At the r²SCAN level, AsCuGaPd4 (space group P4/mmm, No. 123) shows a ρ of 10.00 g/cm³, a decomposition energy ΔE_d (compound minus competing phases) of 33 meV/atom, an energy of cohesion of 4.14 eV/atom and a Fermi-level density of states of 0.39 per eV per atom.

According to r²SCAN, RbNa2ScF6 (space group P21) has a ρ of 3.30 g/cm³, a decomposition energy ΔE_d (compound minus competing phases) of 34 meV/atom and an energy of cohesion of 4.74 eV/atom.

According to PBE, Bi3Rh2Sb3 (space group R-3, No. 148) has a ρ of 9.04 g/cm³, a decomposition energy ΔE_d (compound minus competing phases) of 42 meV/atom, an energy of cohesion of 3.64 eV/atom and a Fermi-level density of states of 0.046 per eV per atom.

According to r²SCAN, B2CN2 (space group R3m, No. 160) has a ρ of 3.50 g/cm³ and an energy of cohesion of 6.89 eV/atom.

According to PBE, WIr3 (space group Pm-3m) has a ρ of 21.38 g/cm³, a decomposition energy ΔE_d (compound minus competing phases) of 74 meV/atom, an energy of cohesion of 7.88 eV/atom and a Fermi-level density of states of 0.70 per eV per atom.

When AgSeTl (TiNiSi type, Pnma) is measured, the density is 8.93 g/cm³ (X-ray diffraction). At the PBE level, AgSeTl (space group P-62m, No. 189) shows a ρ of 8.62 g/cm³, a decomposition energy ΔE_d (compound minus competing phases) of 68 meV/atom, an energy of cohesion of 2.56 eV/atom and a Fermi-level density of states of 0.15 per eV per atom.

At the HSE06 level, PPtSc (space group Pnma, No. 62) shows a ρ of 9.57 g/cm³ and a decomposition energy ΔE_d (compound minus competing phases) of -54 meV/atom.

In the lab, AlSb (F-43m) shows a density of 4.26 g/cm³ (300 K) and a cohesive energy of 3.6 eV per atom (enthalpy of atomisation). At the PBE level, AlSb (space group P-3m1, No. 164) shows a ρ of 4.10 g/cm³, a decomposition energy ΔE_d (compound minus competing phases) of 124 meV/atom, an energy of cohesion of 3.11 eV/atom and a Fermi-level density of states of 0.02 per eV per atom.

Measurements on BeTe (F-43m) find a cohesive energy of 661 kJ/mol (heats of formation). Measurements on BeTe (zincblende, F-43m) find a density of 5.09 g/cm³ (calculated (X-ray) density). At the r²SCAN level, wurtzite BeTe (space group P63mc, No. 186) shows a ρ of 5.01 g/cm³, a decomposition energy ΔE_d (compound minus competing phases) of 6 meV/atom and an energy of cohesion of 3.49 eV/atom.

At the PBE level, Ir5Lu (space group F-43m, No. 216) shows a ρ of 18.89 g/cm³, a decomposition energy ΔE_d (compound minus competing phases) of 368 meV/atom, an energy of cohesion of 6.84 eV/atom and a Fermi-level density of states of 1.50 per eV per atom.

According to PBE, CuDyGe2Ir (space group P4/nmm, No. 129) has a ρ of 10.47 g/cm³, a decomposition energy ΔE_d (compound minus competing phases) of 40 meV/atom and a Fermi-level density of states of 0.45 per eV per atom.

Experiment gives BaO3Sn (Pm-3m) a density of 7.24 g/cm³ (cubic, 298 K). At the r2SCAN+rVV10 level, perovskite BaO3Sn shows a ρ of 7.23 g/cm³, a decomposition energy ΔE_d (compound minus competing phases) of -41 meV/atom and an energy of cohesion of 5.41 eV/atom.

At the PBE level, Ni3Sc2Si4 (space group Cmce, No. 64) shows a ρ of 5.09 g/cm³, an energy of cohesion of 5.29 eV/atom and a Fermi-level density of states of 0.52 per eV per atom.

At the r²SCAN level, AgS6ScSn2 (space group C2/m, No. 12) shows a ρ of 4.31 g/cm³, a decomposition energy ΔE_d (compound minus competing phases) of 103 meV/atom, an energy of cohesion of 3.89 eV/atom and a Fermi-level density of states of 0.04 per eV per atom.

According to r2SCAN+rVV10, CsIO6Pb (space group P312, No. 149) has a ρ of 5.47 g/cm³, a decomposition energy ΔE_d (compound minus competing phases) of 54 meV/atom and an energy of cohesion of 3.39 eV/atom.

According to r²SCAN, AsRhTi (space group F-43m, No. 216) has a ρ of 7.47 g/cm³, a decomposition energy ΔE_d (compound minus competing phases) of -119 meV/atom and an energy of cohesion of 5.34 eV/atom.

According to r²SCAN, MgZrIn3 (space group P4/mmm) has a ρ of 6.94 g/cm³, a decomposition energy ΔE_d (compound minus competing phases) of 20 meV/atom, an energy of cohesion of 3.19 eV/atom and a Fermi-level density of states of 0.44 per eV per atom.

At the r2SCAN+rVV10 level, Ag2NaPS4 (space group I222, No. 23) shows a ρ of 3.97 g/cm³, a decomposition energy ΔE_d (compound minus competing phases) of 6 meV/atom and an energy of cohesion of 3.43 eV/atom.

According to PBE, B2BeRh5Sc2 (space group P4/mbm, No. 127) has a ρ of 8.30 g/cm³, a decomposition energy ΔE_d (compound minus competing phases) of -54 meV/atom, an energy of cohesion of 6.14 eV/atom and a Fermi-level density of states of 0.44 per eV per atom.

At the r2SCAN+U level, Cs3NiO2(CO3) (space group P-1) shows a ρ of 4.17 g/cm³ and a decomposition energy ΔE_d (compound minus competing phases) of 26 meV/atom.

According to r²SCAN, BaRhO3 (space group Imma) (no spin) has a ρ of 7.40 g/cm³, an energy of cohesion of 4.95 eV/atom and a Fermi-level density of states of 1.118 per eV per atom.

At the r2SCAN+rVV10 level, Cl2PtTh2 (space group P-3m1, No. 164) shows a ρ of 8.52 g/cm³, an energy of cohesion of 6.06 eV/atom and a Fermi-level density of states of 0.464 per eV per atom.

According to r2SCAN+rVV10, Ac3Cs2SbTe4 (space group R-3m, No. 166) has a ρ of 5.94 g/cm³, a decomposition energy ΔE_d (compound minus competing phases) of 2 meV/atom and an energy of cohesion of 4.31 eV/atom.

According to PBE, Ca2Hf3O12Zr2 (space group P-1, No. 2) has a ρ of 6.74 g/cm³, a decomposition energy ΔE_d (compound minus competing phases) of 23 meV/atom and an energy of cohesion of 7.20 eV/atom.

At the r2SCAN+U level, CrFeLi2O4 (space group R-3m, No. 166) shows a ρ of 4.31 g/cm³.

At the PBEsol level, ZrVGe (space group I4/mmm) shows a ρ of 7.22 g/cm³ and a Fermi-level density of states of 0.53 per eV per atom.

According to r2SCAN+rVV10, CsHgKSe2 (space group Pmc21, No. 26) has a ρ of 4.99 g/cm³ and an energy of cohesion of 2.58 eV/atom.

As measured, AlGeMn (P4/nmm) has a density of 5.65 g/cm³ (tetragonal). At the LDA level, Cu2Sb-type AlGeMn (space group P4/nmm, No. 129) shows a ρ of 6.12 g/cm³ and a Fermi-level density of states of 0.77 per eV per atom.

As measured, Co (P63/mmc) has a density of 8.9 g/cm³ (hexagonal, 298 K) and a cohesive energy of 101.6 kcal/mol, or 4.406 eV per atom (300 K, heat of atomization). According to r²SCAN, hcp Co has a ρ of 9.21 g/cm³, an energy of cohesion of 4.70 eV/atom and a Fermi-level density of states of 0.786 per eV per atom.

As measured, Ti3Sn (P63/mmc) has a density of 6 g/cm³. According to r²SCAN, Ti3Sn (space group Pm-3n) (no spin) has a ρ of 6.10 g/cm³, an energy of cohesion of 4.64 eV/atom and a Fermi-level density of states of 1.68 per eV per atom.

At the r²SCAN level, MnFeCo2 (space group Fm-3m) shows a ρ of 8.26 g/cm³, an energy of cohesion of 4.54 eV/atom and a Fermi-level density of states of 0.394 per eV per atom.

According to r²SCAN, HNaO5Si2 (space group P1, No. 1) has a ρ of 2.25 g/cm³ and an energy of cohesion of 5.49 eV/atom.